Computed values

PBEsol run on ordered CdS₀.₅Se₀.₅ (space group #156) finished: mean atomic volume = 26.3 Å^3/atom
PBE run on SiGe (space group P63/mmc) finished: mean atomic volume = 18.4 Å^3/atom